We ran r2SCAN+rVV10 on the La<sub>4</sub>Sb<sub>3</sub> (211) surface [I-43d, No. 220] (outermost layer a half layer of La, subsurface La and Sb) and found that its work function is 2.64 eV.

When the (103) surface of Ba3Lu2O6 [I4/mmm] (ending in Ba over 2 O) is calculated with r2SCAN, the empty surface states below conduction bottom is 0.18 eV and the tensile surface stress averaged over directions is 0.8 N/m.

We ran r2SCAN on the (101) surface of RbLaF4 [Pnma] (ending in Rb over F and F) and found that its filled surface states above valence top is 0.44 eV and its tensile surface stress averaged over directions is 0.2 N/m.

We ran r2SCAN on the Nd<sub>2</sub>Zn<sub>6</sub>Ge<sub>3</sub> (11-21) surface [P-62m, No. 189] (outermost layer 4 Zn, subsurface Zn) and found that its work function is 3.85 eV.